Calculated properties

r2SCAN+rVV10 run on I-copper tungsten sulfide, (001) surface finished: semilocal IP = 5.84 eV, semi-local DFT electron affinity (EA) = 4.23 eV
r2SCAN+rVV10 run on wurtsalt ZnZrN₂, (112̄0) surface finished: semilocal IP = 4.36 eV, semi-local DFT electron affinity (EA) = 1.84 eV